Calculated properties

MgNi4Sb (space group F-43m)
functional: PET-OMat-S (machine-learned potential)
volume per atom: 13.6 Å³ per atom